Simulation summary

Formula; Symmetry; Case; Theory; Remark; Result
LaNi3Cu2; P6/mmm; neutral Cu vacancy, 36-atom cell; DFT-PBEsol; -; mean density of states in a window of roughly ±0.4 eV centred on EF 0.699 states/eV per atom
Zn2MgCa5; Fmmm; -; rev-vdW-DF2; -; mean density of states in a window of roughly ±0.4 eV centred on EF 0.976 states/eV per atom
wurtzite-stannite CdCu2SiS4; -; Zr_Cu defect, x_Zr = 25%; DFT-r2SCAN; -; "mean dopant-site bond length (CN = 4) 2.614 Å; relative change in volume per atom 5.261 %"
Ti2La5O12; C2/m; Vac_La^× defect (site 2 of 3), supercell size: 38 atoms; DFT-r2SCAN; -; mean density of states in a window of roughly ±0.4 eV centred on EF 0.899 states/eV per atom
Sn2Ge2AsO7; Cm; well-separated dopants; MS1; doubtful: it includes the strain energy of another functional's geometry; pair interaction energy E_int (negative values indicate attraction) -1.567 eV
Sn4Zn(110) surface; Ccce; 11.3 Å thick film; DFT-HSE06; doubtful: it includes the strain energy of another functional's geometry; γ_surf 0.33 J m⁻²
Ta4AuC3; P63/mmc; -; DFT-HSE06; -; "mean density of states in a window of roughly ±0.4 eV centred on EF 0.325 states/eV per atom; GH 130.6 GPa; isotropic Young's modulus in the Voigt–Reuss–Hill (VRH) scheme 338.0 GPa; C11 500.9 GPa; C12 167.4 GPa; C13 177.0 GPa"
ScYO4; Cm; -; DFT-HSE06; -; "theoretical largest energy gap near the Fermi level 5.473 eV; theoretical HOMO-LUMO energy gap ΔEHL 5.473 eV"
Al3PdZr2; R-3m; Y_Zr defect, on 1 of 8 sublattice sites; r²SCAN+SOC; -; substitution energy E_sub 0.30 eV
Ta3AlB8; P6/mmm; -; HSE12s; -; mean density of states in a window of roughly ±0.4 eV centred on EF 0.219 states/eV per atom
Sn3GaZn4Sr2; P-4m2; -; HSE12; -; mean density of states in a window of roughly ±0.4 eV centred on EF 0.194 states/eV per atom
CsICl6; R-3m; Se substituting for Cl, 1 in 24; DD-RSH-CAM; -; "theoretical HOMO-LUMO energy gap ΔEHL 2.451 eV; net spin magnetisation per cell 1 μB; largest single-site spin moment (m_max) 0.478 μB"
Fe5Co3; I4/mmm; (100) surface, 4.0 Å film; MEAM (force field); -; γ_surf 2.31 J m⁻²
TiSi3O8; P3; C substituting for Si (site 2 of 3), 1 in 9; DFT-r2SCAN; -; "mean dopant-site bond length (CN = 4) 1.384 Å; relative change in volume per atom -12.99 %"
SnCuRhTi; F-43m; Zr_Ti defect, on 1 of 8 sublattice sites; WC; doubtful: it includes the strain energy of another functional's geometry; substitution energy E_sub -0.31 eV
Ga2AuPt2; P4/mbm; -; DFT-r2SCAN; -; formation energy from the elements -0.50 eV per atom